{"compound": "InGaZnO4 in the amorphous state", "system": "O atom (bonded to 4 Zn; 3.71 Å from the defect) at interstitial H (charge -1; as a hydroxyl; nearest metals Zn at 2.3 Å, Zn at 2.5 Å, Ga at 2.6 Å, Zn at 2.6 Å and Ga at 2.7 Å)", "method": "HSE06 on r2SCAN geometries", "remark": "such values missed their lab check; a learned potential made the glass; metals trap two of the electrons, and in HSE06 such forms are almost never as stable as charge +1", "quadrupole coupling C_Q of ¹⁷O [MHz]": -1.96}
{"compound": "α-cristobalite SiO2(101) surface with 4.9 NH2/nm²", "system": "reaction N-H* + AlMe3 → N-AlMe2* + CH4 (first ligand exchange), cell area 1.63 nm²", "method": "r2SCAN+rVV10", "remark": "the surface is metastable, as it has a lower form; charges from the smooth valence density", "Bader charge of the reacting H atom at the transition state [e]": 0.35, "Bader charge of the reacting Al atom at the transition state [e]": 2.32, "Bader charge of the reacting C atom at the transition state [e]": -0.49}